Simulation summary

compound & symmetry & case & functional & remark & calculated bandgap [eV] \\
\hline
Mn5Ga2Ge & I-4m2 & +2% biaxial strain in the (001) plane & HSE12s & not the ground state & 0.00 \\
CdZn$_{3}$GeO$_{6}$ & R3m & - & evGW0@r²SCAN & - & 1.30 \\
Mn$_{2}$Fe$_{2}$PdPt$_{5}$Ni$_{6}$ & Fmm2 & - & BEEF-vdW & - & 0.00 \\
PbSnSeTe & P63mc & - & LC-ωPBE & - & 4.66 \\
In$_{3}$GaAl$_{2}$Sb$_{5}$P & Cm & in the In$_{3}$GaAl$_{2}$As$_{5}$P lattice & r2SCAN & - & 0.95 \\
Mo4Cu3 & Fmmm & +1.2% uniaxial strain along [001] & HSE06 & - & 0.00 \\
Na2AuBi3ZrS8 & C2/m & on the lattice of Na2AgBi3ZrS8 & PBEsol & - & 0.00 \\
Nb$_{3}$Ni$_{4}$ & I4/mmm & under biaxial strain of +1.5% in the (110) plane, other dimensions fixed & r2SCAN & - & 0.00 \\